Computed values

Compound, Symmetry, Case, Functional, Remark, Calculated band gap [eV], measured
HfZrO4, Pc, -, PBE0@PBE, -, 6.4, -
2H-TaS2, -, -, PBE+SOC, -, 0.0, -
YScAlN3, Imm2, +2.4% biaxial strain in the (001) plane, mBJ, -, 1.6, -
In3Ga2AlAs6, P-4m2, -, PBE+D3(BJ), -, 0.2, -
CdI2-type MgI2, P-3m1, -, HSE06@PBE, -, 4.4, -
Se, P3121, -, DFT (LDA), doubtful: the gap is so narrow that the bands may be crossed or inverted, 0.1, "band gap 1.79 eV (hexagonal (grey, metallic), 300 K)"
CdSO4, Cmcm, -, HSE06@PBE, -, 5.2, -
K2PtCl6-type Rb2HfCl6, -, -, DFT-PBEsol, -, 4.0, -